## clean rutile SnO<sub>2</sub>(110) slab, ordered monolayer of the sulfonic acid C8H18O3S (R-SO3H → RSO3* + H*, R = octyl, H* on a surface anion), 2.33 molecules/nm², 1 per cell
rev-vdW-DF2 results
remark: this kind of calculation missed its lab check; sensitive to the slab's thickness
d<sub>SAM</sub> (top uncoated-surface atom to top adsorbate atom, excl. H): 6.2 Å